With GGA-PBEsol, we obtain for tantalum nitride in P-6m2 (WC-type structure, in shear on (11-22) along [11-2-3], other stresses relaxed) (remark: the same calculation in r2SCAN missed its lab check) an ideal shear strength (first maximum of the true stress) of 50.6 GPa. Calculations on Cu(acac) adsorbed on Cu(111) (acac: acetylacetonate) with rev-vdW-DF2 yield a nearest-neighbor distance from adsorbate Cu to surface Cu of 2.40 Å, a shortest O-Cu distance (adsorbate O, surface Cu) of 2.10 Å, a length of the longest C-C bond within the adsorbed species of 1.51 Å, a longest copper-oxygen bond length in the adsorbate of 2.10 Å and a longest carbon-oxygen bond length in the adsorbate of 1.29 Å. With r²SCAN, we obtain for ordered Sb-for-As substitution (1 per 4 As sites) in gallium arsenide in F-43m (neutral Ga4As3Sb cell of symmetry P-43m, in tension along [111], other stresses relaxed) a dilatation at 15% applied strain in tension of 11.8 %, a dilatation at 16.2% applied strain in tension of 13.1 % and a dilatation at 17.5% applied strain in tension of 14.4 %. Calculations on wurtzite-structure GaN containing 8.33 at.% magnesium and 8.33 at.% titanium relative to total cations ((0001) film at -2% biaxial strain, one quasi-random Ga40Mg4Ti4N48 cell) with r2SCAN+rVV10 yield an average Born effective charge of Ga perpendicular to the c axis of 2.64 e, an average Born effective charge of Ga along the c axis of 2.80 e, an average Born effective charge of Mg perpendicular to the c axis of 1.86 e, an average Born effective charge of Mg along the c axis of 2.10 e, an average Born effective charge of Ti perpendicular to the c axis of 3.52 e and an average Born effective charge of Ti along the c axis of 3.79 e. Calculations on an O atom (bonded to 1 In and 2 Ga at 1.84 to 2.21 Å) in amorphous phase of In-Ga-Zn-O with 4:2:3 cation stoichiometry (defect-free, quenched sample 1) with r²SCAN (remark: such values missed their lab check; a learned potential made the glass) yield a NQCC C_Q for ¹⁷O of -4.77 MHz and a ηQ of 0.68. With RPBE + transition-state theory with r2SCAN vibrations, we obtain for interstitial Si in CaSi2 in R-3m (remark: the same calculation in r2SCAN missed its lab check on diffusion in compounds; the barrier is too low for transition-state theory) a log₁₀(Dd / cm² s⁻¹) of the defect itself at 300 °C, perpendicular to the c axis of -3.1. With r2SCAN+rVV10, we obtain for wurtzite AlN with Ge on 12.5% of the cation sites and compensating vacancies on 4.17% of the cation sites (stress-free, one quasi-random Al40Ge6N48 cell) an average Born effective charge of Al perpendicular to the c axis of 2.56 e, an average Born effective charge of Al along the c axis of 2.71 e, an average Born effective charge of Ge perpendicular to the c axis of 3.04 e, an average Born effective charge of Ge along the c axis of 3.19 e, an average Born effective charge of N perpendicular to the c axis of -2.51 e and an average Born effective charge of N along the c axis of -2.66 e. Calculations on the gas-phase ligand exchange Ru(C2H5)Cp(CO)2 + BH3 → RuHCp(CO)2 + BH2CH2CH3 with ωB97M-V//ωB97X-D3(BJ) (remark: not checked against measurements) yield a molar reaction enthalpy ΔrH at T = 298 K of -81.9 kJ mol⁻¹, a free enthalpy of reaction ΔrG at 100 °C and 1 bar of -96.2 kJ mol⁻¹, a free enthalpy of reaction ΔrG at 200 °C and 1 bar of -100.1 kJ mol⁻¹, a free enthalpy of reaction ΔrG at 300 °C and 1 bar of -104.1 kJ mol⁻¹ and a free enthalpy of reaction ΔrG at 400 °C and 1 bar of -108.1 kJ mol⁻¹. With scalar-relativistic PBE0, we obtain for the isolated neutral Hf–Pb diatomic system (lowest electronic state found, relative to the separate atoms) (remark: not checked against measurements) an interaction energy at a separation of 1 Å of 336.2 eV and an interaction energy at a separation of 1.1 Å of 215.9 eV. Calculations on an adlayer of TiCp on N/Ti-terminated TiN(100) (1.34 nm² cell) with RPBE//rev-vdW-DF2 (remark: not checked against measurements; lies above a mixture of thinner and denser layers in rev-vdW-DF2) yield an E_form per adsorbate (mean, 1.5 nm⁻², reference states Ti(s), CH₄(g), H₂(g)) of 6.10 eV. With RPBE, we obtain for 2-atom Ag cluster on the Al(111) surface (unreacted with the surface) (remark: the same calculation in r2SCAN+rVV10 missed its lab check) an energy of the heaped or upright form less the flat-lying form of 0.91 eV. With ωB97M-V//PBE0-D3(BJ), we obtain for the gas-phase reaction HfF4(CO) → HfF4 + CO (remark: not checked against measurements) a DH_298 (bond dissociation enthalpy) of 27.5 kJ mol⁻¹, a reaction free energy at 298 K and 1 bar of -9 kJ mol⁻¹, a reaction free energy at 500 K and 1 bar of -35 kJ mol⁻¹ and a reaction free energy at 700 K and 1 bar of -61 kJ mol⁻¹. With r2SCAN+rVV10, we obtain for a free-standing (110) film of 4 cation layers cut from tetragonal (P42/nmc) ZrO2 (indexed on a 3.6 × 3.6 × 5.2 Å cell, bare, held to its symmetry) (remark: not checked against measurements; keeps its phase only while its symmetry is held; the k-mesh can miss a band edge) a mean electron affinity χ of the two faces, referenced to the bulk conduction band minimum of 3.59 eV. Calculations on gaseous AsCl3 (name: arsenic trichloride) with ωB97X-D3(BJ) yield a zero-point energy EZP of 0.111 eV. With transition-state theory on ωB97M-V//r2SCAN+rVV10, we obtain for the reaction N-H* + HfCp(NMe2)3 → N-Hf(C5H5)(NMe2)2* + HNMe2 (HfCp(NMe2)3 = (cyclopentadienyl)tris(dimethylamido)hafnium) at a full inhibitor layer of 1,2,4-triazole (bound by triazole + NH2* → C2H2N3* + NH3; 3.4 per nm²), less one molecule per cell, on amorphous Si₃N₄ with surface densities of 4.3 NH₂ and 4.3 NH per nm² (1.16 nm² cell, gas at 10 Pa) (remark: not checked against measurements; a lower path may exist; an unconfirmed saddle; its edge-sharing tetrahedra may be unusually reactive; one patch of a glass that a learned potential made; the slab has a lower form; with estimated vibrations) a kB T² d ln k/dT for the reaction from the adsorbed state at 250 °C of 1.37 eV, a decadic logarithm of the rate coefficient in s⁻¹ for reaction out of the adsorbed state at 250 °C of -3.6, a log10 of the back-reaction rate constant in s⁻¹ at 250 °C of 10.6 and a log10 of the reaction probability at 250 °C of -11.2. With rev-vdW-DF2, we obtain for the reaction Me-amd* → CH3CNCH3* + CH3N* on Ni/Si-terminated NiSi(111) (Me-amd: N,N'-dimethylacetamidinate) (remark: this method missed its lab check) a forward barrier Ea,fwd, referenced to the adsorbed reactant of 0.50 eV.